## CH<sub>2</sub>CH(ads) → C<sub>2</sub>H<sub>2</sub>(ads) + H(ads) on Si-terminated tetragonal WSi<sub>2</sub>(112)
optB88-vdW//rev-vdW-DF2 results
remark: the same calculation in rev-vdW-DF2 missed its lab check
activation energy from the adsorbed reactant: 1.39 eV

## nitrogen-on-oxygen substitutional defect in InGaZnO<sub>4</sub> (amorphous, low density, 5.53 g/cm³), O site with d(O–Ga) = 1.87 Å and d(O–In) = 2.11, 2.24, 2.42 Å in the defect-free cell
HISS results
remark: a learned potential made the glass; not checked against measurements, and a related check on crystals missed; a single hole may be bound too weakly; one site in one model; includes a lasting rearrangement of the glass
effective U of the defect: -0.60 eV

## HF<sub>2</sub>⁻-mediated Si–Sn bond scission in the SiGeSn model cluster SiH<sub>3</sub>-SnH<sub>3</sub> in water, associative pathway, 3 additional explicit waters, etchant concentration 1 mol/L
PBE0-D3(BJ)/SMD//B3LYP-D4 results
remark: this method missed its lab check; in ωB97M-V/SMD it lies below a neighboring minimum, so is no barrier from that side
TS3 free energy relative to the reactants at infinite separation (Si-F bond-forming step with H transfer, T = 25 °C): 44.6 kJ mol⁻¹

## gaseous W(tBu)Cl5, name: (tert-butyl)pentachlorotungsten
ωB97M-V without VV10//ωB97X-D3(BJ) results
electric dipole moment: 3.59 D